{"formula": "O vacancy near the amorphous Al2O3/amorphous SiO2 interface", "case": "interface 2, depth 1.2 Å into a-Al2O3, 2 aluminum neighbors", "xc": "HISS", "remark": "one site in one model; includes a wider rearrangement of the stack; not converged with the cell's size; a lower structure may be missing; the same calculation in HSE06 missed its lab check", "(+2/0) charge transition level above the a-Al2O3 VBM [eV]": 3.40}